DFT results

Q: What does LAK give for a Ti vacancy in a stack of amorphous HfO2 between TiN(001) electrodes (at interface 1, in the electrode monolayer next to the oxide, with 5 N–defect and 1 O–defect bonds, 8.6×10¹³ cm⁻²) (remark: one site in one model; not checked against measurements)?
A: The formation energy at the electrode's Fermi level (against hcp Ti) is 3.63 eV.